Calculated properties

r2SCAN predicts that a Znᵢ center in trigonal tantalum hemicarbide [No. 164] has a Bader charge on Zn of -1.32 e, a local magnetic moment on Zn of 0 μB, a defect relaxation volume of 16.9 Å3, a minimum Zn-Ta distance of 2.36 Å and a minimum Zn-C distance of 2.52 Å.
r2SCAN gives a Zn atom (bonded to 3 O and 1 H; to 3 O without the defect; 1.64 Å from the defect) at interstitial H (charge -1; as H on metal; nearest metals Zn at 1.6 Å, Zn at 1.6 Å, Ga at 2.7 Å, Ga at 3.0 Å and Ga at 3.4 Å) in amorphous Ga-Zn oxide (Ga:Zn = 1:1) (remark: such values missed their lab check; a learned potential made the glass; usually not the lowest form at this charge; includes a lasting rearrangement of the glass) a ⁶⁷Zn C_Q of -23.6 MHz and an EFG tensor asymmetry of 0.82.
r2SCAN+rVV10 predicts that the band of the bend of CH bonded to two C and Ru (mixed with the C-C stretch of CH bonded to two C and Ru; the 2nd highest in wavenumber of 5 such; 2 modes per cell) at the reacting site after the step O-H* + Ru(EtCp)2 → O-Ru(EtCp)* + EtCpH on hydroxylated alpha-Al₂O₃ (0001) carrying 15.3 × 10¹⁴ bridging OH/cm² (lateral cell size 1.4 nm²) (remark: such values missed their lab check in r2SCAN+rVV10; the product may have lower forms) has an intensity-weighted ⟨ν̃_harm⟩ of 1215 cm⁻¹.
r2SCAN+rVV10 gives a 5-layer stack of H-MoTe2 in AbA BcB AbA BcB CaC stacking (sites labeled bottom to top, uppercase for anions and lowercase for cations) a separation of the closest atomic planes of layers 1 and 2 (numbered bottom to top) of 3.565 Å, a separation of the closest atomic planes of layers 2 and 3 (numbered bottom to top) of 3.560 Å, a separation of the closest atomic planes of layers 3 and 4 (numbered bottom to top) of 3.558 Å and a separation of the closest atomic planes of layers 4 and 5 (numbered bottom to top) of 3.565 Å.
binary-encounter-Bethe (BEB) theory on G0W0 levels//ωB97X-D3(BJ) predicts that gaseous Cu(acac)(OH2) (name: (acetylacetonato)(aqua)copper) (remark: not checked against measurements) has a total electron impact ionisation cross-section at 50 eV of 20.8 Å², a total electron impact ionisation cross-section at 70 eV of 22.7 Å², a total electron impact ionisation cross-section at 100 eV of 23.0 Å², a total electron impact ionisation cross-section at 200 eV of 19.7 Å², a total electron impact ionisation cross-section at 500 eV of 12.5 Å² and a total electron impact ionisation cross-section at 1000 eV of 7.90 Å².
HSE06 predicts that V_P near the HfO₂/InP(001) interface with In termination (2.0 Å into the InP from interface 2, the lower cation-terminated (001) face of InP against HfO2, at a site bonded to 4 In, Fermi level at the VBM of InP, against black P) (remark: one site in one model; the defect moves or rebonds away from this site; not converged with the cell's size; not checked against measurements) has a ΔHf (q = -3) of 7.29 eV.
RPBE//rev-vdW-DF2 gives the reaction TiCl4* → TiCl3* + Cl* on Al-terminated γ-TiAl(110) precovered with 6.6 C2H5 per nm² (simulation cell of 1.37 nm² in the surface plane) (remark: the saddle has no imaginary mode on a rigid slab; the surface itself rearranges; the layer rearranges into a higher form than its reference, and a lower one may exist; may include a further rebuilding of the surface; it binds differently on the clean surface) a transition-state energy relative to that on the clean surface, both referenced to the gas phase of 3.44 eV.
HSE06-D3(BJ)//r2SCAN+rVV10 gives the reaction In* + 3 F* + CH3COOH(g) → In vacancy + InF2(CH3COO)(g) + HF(g) at a top In atom (originally bonded to 3 O and 3 F) on fluorinated bixbyite In₂O₃(111) with 3.4 F/nm² (lateral cell area of 1.78 nm²) (remark: r2SCAN+rVV10 missed its lab check on which materials etch) an overall reaction energy, normalised to the number of atoms removed of 5.49 eV.
LDA gives AbbA–CaaC–AccA–CaaC-stacked 4L GaS (sites labeled bottom to top, uppercase for anions and lowercase for cations) (remark: not checked against measurements) a separation of the closest atomic planes of layers 1 and 2 (numbered bottom to top) of 3.015 Å, a separation of the closest atomic planes of layers 2 and 3 (numbered bottom to top) of 3.058 Å and a separation of the closest atomic planes of layers 3 and 4 (numbered bottom to top) of 3.060 Å.
r2SCAN+rVV10 predicts that layered hexagonal (held flat) ZnO with Zr on 4.17% of the cation sites and compensating vacancies on 4.17% of the cation sites (stress-free, one quasi-random Zn44Zr2O48 cell) (remark: not checked against measurements) has a unit-cell parameter a of 3.425 Å and a lattice constant c of 4.455 Å.
r2SCAN+rVV10//rev-vdW-DF2 gives Cu(P(CH3)3)Cp adsorbed on Al-terminated θ-CuAl2(001) precovered with 3.3 (Cp) per nm² (simulation cell of 1.83 nm² in the surface plane) (remark: the same calculation in rev-vdW-DF2 missed its lab check on clean surfaces; the search may have missed a lower arrangement of the layer; it binds differently on the clean surface) a change in adsorption energy relative to the clean surface (positive = weaker binding) of 1.07 eV.
HSE06 on r2SCAN geometries predicts that an O atom (bonded to 1 In and 3 Zn; 2.65 Å from the defect) at an O vacancy holding one H (charge -1; as H on metal; the missing O was bonded to 1 In and 3 Zn; nearest metals Zn at 1.8 Å, Zn at 2.0 Å, Zn at 2.2 Å, In at 2.7 Å and Zn at 3.0 Å) in indium zinc oxide (amorphous, 1 In per 5 Zn) (remark: such values missed their lab check; a learned potential made the glass; it may ionize in a larger cell; metals trap two of the electrons, and in HSE06 such forms are almost never as stable as charge +1; includes a lasting rearrangement of the glass) has a C_Q(¹⁷O) of 1.32 MHz.